First-principles data

## clean Ru(0001) surface, band of the bend of CH bonded to two C and Ru (mixed with the C-C stretch of CH bonded to two C and Ru; C-C stretch of CH bonded to two C; the 4th highest in wavenumber of 6 such; 2 modes per cell) at the reacting site before the step C5H5* + H* → CpH (earlier: CpH dissociates at a bond to H), cell covering 1.0 square nanometres
rev-vdW-DF2 results
remark: not checked against measurements
infrared intensity I⊥ (per cell, field perpendicular to the surface plane): 0.0 km/mol

## Si(111):Cl with a single Cl on every topmost Si atom, O atom (in O2Ru; bonded to Ru, and to Si of the surface) of reacted RuO4 (split into ClO2Ru (with Cl from the slab, on Si) and 2 × O (on Si)), surface coverage 0.87 nm⁻²
r²SCAN ΔSCF on r²SCAN+rVV10 geometries results
remark: its lab check passed, but had no case like this; other products may be lower; less sure, as electrons probably drifted into a level that the hole pulls down
binding energy Eb of the oxygen 1s level with respect to the vacuum level of the surface without adsorbates (calibrated to one measured line): 536.60 eV